N₅Nb₃Ti₂ [I4/mmm], (110) slab, 6.5 Å slab by SevenNet-0 (machine-learned potential) => surface energy 0.86 J/m2
BiKSeTe [R3m], (11-20) slab, 6.6 Å slab by HSE06 => surface energy 0.40 J/m2
GeNiZr [Pnma], (100) slab, 6.5 Å slab by SevenNet-l3i5 (machine-learned potential) => surface energy 1.68 J/m2
monoclinic lutetium(III) oxide [C2/m], (100) slab, 4.5 Å slab by r2SCAN => surface energy 1.48 J/m2
Ga₃PtSr [I4mm], (100) slab, 8.7 Å slab by r2SCAN => surface energy 0.94 J/m2
hafnium monosulfide [I4₁md], (100) slab, 11.8 Å slab by SevenNet-0 (machine-learned potential) => surface energy 0.97 J/m2
AlFeMn [P4/nmm], (100) slab, 11.2 Å slab by PBEsol => surface energy 2.70 J/m2
Ag₂ScY₃ [P4/mmm], (101) slab, 13.6 Å slab by r2SCAN => surface energy 1.19 J/m2
InNZr₂ [Cmcm], (001) slab, 9.2 Å slab by PBEsol => surface energy 1.39 J/m2
Ca₂Cu₃Zn [P6₃/mmc], (10-10) slab, 13.8 Å slab by WC (remark: doubtful: it includes the strain energy of another functional's geometry) => surface energy 1.04 J/m2
CLiNS [Pnma], (010) slab, 3.6 Å slab by r2SCAN+D3(BJ)-ATM => surface energy 0.18 J/m2
O₆Sr₃Ti₂ [I4/mmm], (101) slab, 3.8 Å slab by PET-OMat-S (machine-learned potential) => surface energy 0.67 J/m2
chalcopyrite lithium aluminum ditelluride, (110) slab, 6.7 Å slab by LDA (remark: doubtful: it includes the strain energy of another functional's geometry) => surface energy 0.47 J/m2
ordered ZnSe₀.₆Te₀.₄ [R3m], (11-20) slab, 8.2 Å slab by Stillinger-Weber (force field) => surface energy 0.80 J/m2
NaZrS2 [R-3m], (11-20) surface, 3.6 Å film by r2SCAN+SOC => surface energy 0.74 J/m2
Ag₄Ca₅Pd [P4/mmm], (101) slab, 14.1 Å slab by r2SCAN+D3(BJ) (remark: doubtful: it includes the strain energy of another functional's geometry) => surface energy 1.00 J/m2
AgO₂Rb [Cmcm], (100) slab, 9.3 Å slab by HISS (remark: doubtful: it includes the strain energy of another functional's geometry) => surface energy 0.18 J/m2
Sc4Ru3Si [P4/mmm], (110) surface, 11.4 Å film by SG4 (remark: doubtful: it includes the strain energy of another functional's geometry) => surface energy 2.00 J/m2
Co₄CuNi₈ [C2/m], (100) slab, 11.6 Å slab by EAM (force field) => surface energy 2.22 J/m2
ScHfTaO6 [P42nm], (100) surface, 7.2 Å film by PBEsol => surface energy 1.26 J/m2
BCuTi [Cmcm], (001) slab, 4.5 Å slab by PBEsol => surface energy 3.05 J/m2
AuIn₂Yb [Cmcm], (001) slab, 7.5 Å slab by PBEsol => surface energy 1.05 J/m2
Al₄Ga₂La [Cmmm], (100) slab, 8.5 Å slab by LDA (remark: doubtful: it includes the strain energy of another functional's geometry) => surface energy 1.03 J/m2
strontium trisulfide [P-42₁m], (100) slab, 10.0 Å slab by HSE06 => surface energy 0.35 J/m2
BGa₂N₂P [Imm2], (100) slab, 9.6 Å slab by r2SCAN => surface energy 1.21 J/m2
magnesium metatitanate [P-1], (100) slab, 10.0 Å slab by SevenNet-l3i5 (machine-learned potential) => surface energy 0.74 J/m2
ordered Cd₀.₇₅Zn₀.₂₅S₀.₇₅Te₀.₂₅ [R3m], (11-20) slab, 12.4 Å slab by PET-MAD-S 1.6 (machine-learned potential) => surface energy 0.65 J/m2
CuO₄Y₂ [Cmce], (110) slab, 4.9 Å slab by HISS (remark: doubtful: it includes the strain energy of another functional's geometry) => surface energy 1.81 J/m2
PtPd6Au2 [C2/m], (100) surface, 16.7 Å film by HSE06 (remark: doubtful: it includes the strain energy of another functional's geometry) => surface energy 1.44 J/m2
Zr8CN2 [C2/m], (001) surface, 14.6 Å film by SOGGA (remark: doubtful: it includes the strain energy of another functional's geometry) => surface energy 1.73 J/m2
Al₅CoCu₃Ni [P4mm], (110) slab, 6.2 Å slab by PBEsol => surface energy 1.52 J/m2
N₃Ta₂W [P-6m2], (11-20) slab, 4.4 Å slab by r2SCAN => surface energy 2.97 J/m2